Crystal; Case; Functional; Remark; ⁶⁷Zn quadrupole coupling constant (C_Q) [MHz]
low-density non-crystalline InGaZnO4 (mass density 5.24 g/cm³); "Zn atom (bonded to 4 O; 3.39 Å from the defect) at an O vacancy holding one H (charge +1; as H on metal; the missing O was bonded to 1 Ga and 2 Zn; nearest metals Ga at 1.6 Å, Zn at 2.0 Å, Zn at 2.1 Å, Zn at 3.4 Å and Ga at 3.6 Å)"; LAK on r2SCAN geometries; "such values missed their lab check; a learned potential made the glass"; -17.9